DFT results

Calculations on an AgCuAl2Se4(105) slab in #121 with r2SCAN yield an E_surf of 0.44 J/m2. With r2SCAN, we obtain for the (02-21) surface of La3Zn3Ge2SbO14 in P3 an E_surf of 1.01 J/m2. With r2SCAN, we obtain for a sodium triniobate(001) slab in #59 an E_surf of 0.21 J/m2. With r2SCAN, we obtain for a BiInTa2O8(001) slab in #2 an E_surf of 0.77 J/m2. With r²SCAN+rVV10, we obtain for a wurtz-stannite Li2CdSnS4(230) slab an E_surf of 0.43 J/m2. Calculations on a Ba8In8O19(110) slab in #8 with r2SCAN yield an E_surf of 0.95 J/m2. With r2SCAN, we obtain for a BiMnS2Cl(101) slab in #62 an E_surf of 0.24 J/m2. Calculations on a Fe2Pt3Al(021) slab in #65 with r2SCAN yield an E_surf of 2.02 J/m2. With r2SCAN, we obtain for an In6Pb(11-20) slab in #148 an E_surf of 0.35 J/m2. Calculations on an ω-IrCu2Al7(110) slab with r2SCAN yield an E_surf of 1.48 J/m2. With r2SCAN, we obtain for a MnFe4(117) slab in #69 an E_surf of 2.32 J/m2. Calculations on the (10-10) surface of Ti6CSe2 in P-62m with r2SCAN yield an E_surf of 1.01 J/m2.